Computed values

compound  case  theory  remark  ΔE_rxn per additional molecule for a coverage change from 2.48 to 3.73 nm⁻² (exothermic if negative) [eV]
adsorbate-free monoclinic ZrO2(001) surface  ordered monolayer of the phosphonic acid C12H27O3P (R-PO(OH)2 → RPO3H* + H*, R = dodecyl, H* on a surface anion)  optB88-vdW on rev-vdW-DF2 geometries  not checked against measurements; the surface may rebuild to a lower form; a small difference, which magnifies errors; at one density or more, includes a rearrangement of the surface; at one density or more, protons moved, so the layer isn't quite the equation's product  -4.3